{"formula": "SrYAgSe3", "sg": "C2/m", "xc": "DFT (r2SCAN)", "harmonic mean of the directional hole effective masses [m_0]": 0.405}
{"formula": "SrAsH", "sg": "P2_1/m", "case": "under biaxial strain of +1.6% in the (010) plane, other dimensions fixed", "xc": "DFT-PBEsol", "strain energy [meV per atom]": 2.657, "⟨σ_∥⟩ (tension positive) [GPa]": 1.258}
{"formula": "lonsdaleite germanium", "case": "under biaxial strain of +2.4% in the (11-20) plane", "xc": "GFN1-xTB (tight binding)", "lowest Γ-point phonon frequency excluding acoustic modes (imaginary reported as negative) [cm⁻¹]": 52.42}
{"formula": "HfO2", "sg": "Pca21", "case": "+3.6% shear strain between [100] and [010]", "xc": "DFT-PBEsol", "remark": "without LO-TO splitting", "maximum zone-center phonon frequency (no LO-TO splitting) [cm⁻¹]": 730, "experimental value": "unstrained HfO2 (monoclinic, P21/c): highest zone-centre phonon = 774 cm⁻¹ (highest Raman-active mode, Raman spectroscopy)"}
{"formula": "ZnPtAs", "sg": "F-43m", "xc": "PET-OMat-S (machine-learned potential)", "remark": "without LO-TO splitting", "maximum zone-center phonon frequency (no LO-TO splitting) [cm⁻¹]": 149}
{"formula": "Pt2GaSi", "sg": "P4/mmm", "xc": "DFT-PBEsol", "heat of formation [eV/atom]": -0.43}
{"formula": "SrNi2Ge", "sg": "P6_3/mmc", "xc": "DFT (r2SCAN)", "DOS within ~0.2 eV of E_F [states/eV per atom]": 0.591}
{"formula": "Ba2CuO2F", "sg": "R-3m", "xc": "PET-OMAD-S (machine-learned potential)", "isotropic shear modulus μ (Hill approximation) [GPa]": 14.91, "modulus of elasticity (Hill average) [GPa]": 40.82, "elastic tensor component C11 [GPa]": 83.85, "elastic tensor component C12 [GPa]": 52.94, "elastic tensor component C13 [GPa]": 35.41, "elastic tensor component C33 [GPa]": 62.81}